Simulation summary

Formula, Symmetry, Theory, VRH shear modulus G [GPa], Polycrystalline Young's modulus (Hill) [GPa], Elastic tensor component C11 [GPa], Elastic tensor component C12 [GPa], Elastic tensor component C13 [GPa], Elastic tensor component C33 [GPa]
Zr4CuGa, P4/mcc, PBEsol, 25.34, 70.84, 160.6, 95.14, 99.44, 134.1